First-principles data

Sn$_{3}$S$_{2}$Se [Immm, #71] (-1% biaxial strain parallel to (100)) was studied in PET-OMAD-S (machine-learned potential), where its energy relative to the unstrained cell equals 1.386 meV/atom and its mean in-plane stress, positive in tension equals -0.922 GPa.
SnGe$_{3}$Se$_{4}$ [C2/m, #12] (+0.5% biaxial strain parallel to (001)) was studied in r²SCAN, where its energy relative to the unstrained cell equals 0.336 meV/atom and its mean in-plane stress, positive in tension equals 0.520 GPa.
Within PET-OMat-S (machine-learned potential), Mg4TeO7 [F-43m] (-3.6% biaxial strain in the (001) plane) is found to have an energy relative to the unstrained cell of 13.02 meV/atom and a mean in-plane stress, positive in tension of -4.447 GPa.
Within MACE-MPA-0 (machine-learned potential), Cd$_{6}$TeS$_{3}$Se$_{2}$ [Cm, #8] (+1% equibiaxial strain in (001), other strain components zero) is found to have an energy relative to the unstrained cell of 1.696 meV/atom and a mean in-plane stress, positive in tension of 0.910 GPa.
Within GGA-PBE, AgCuAu$_{2}$Sn$_{2}$ [Immm, #71] (-2% biaxial strain parallel to (010)) (remark: doubtful) is found to have an energy relative to the unstrained cell of 5.609 meV/atom.
In$_{2}$GaAlO$_{6}$ [R3, #146] (+1.5% biaxial strain parallel to (11-20)) was studied in GGA-PBEsol, where its energy relative to the unstrained cell equals 4.097 meV/atom and its mean in-plane stress, positive in tension equals 4.252 GPa.
Within MACE-MPA-0 (machine-learned potential), Ag$_{3}$Cu$_{3}$Sn$_{2}$ [Pm, #6] (+1% biaxial strain parallel to (100)) is found to have an energy relative to the unstrained cell of 0.918 meV/atom and a mean in-plane stress, positive in tension of 0.862 GPa.
Within PET-OMat-S (machine-learned potential), Li$_{2}$CuW$_{2}$O$_{8}$ [P-1, #2] (uniaxial [100] strain of -3%) is found to have an energy relative to the unstrained cell of 4.429 meV/atom and a uniaxial stress, positive in tension of -4.151 GPa.